## zirconium selenide (ZrSe2) (R-3m, No. 166), hole-type charge carriers
HSE06 + spin-orbit coupling results
Seebeck coefficient at 600 K (doping 1e+18 per cm³): 530 μV/K
Seebeck coefficient at 600 K (doping 1e+19 per cm³): 342 μV/K
Seebeck coefficient at 600 K (doping 1e+20 per cm³): 177 μV/K
Seebeck coefficient at 600 K (doping 1e+21 per cm³): 59 μV/K

## ordered Hf0.75Zr0.25S2 (R-3m, No. 166)
r2SCAN+rVV10 results
volume: 23.0 Å³/atom

## CuWO4 (P-1), at 600 K
DFT (r2SCAN) results
frequency below which heat is carried in 100 nm grains (50%): 61 cm-1
frequency below which heat is carried in 100 nm grains (90%): 292 cm-1

## YCuOTe (P4/nmm)
DFT (r2SCAN) results
electron Frohlich coupling: 1.65
electron polaron binding: 57 meV
electron polaron mass: 1.5 m_e
hole Frohlich coupling: 1.42
hole polaron binding: 49 meV
hole polaron mass: 0.66 m_e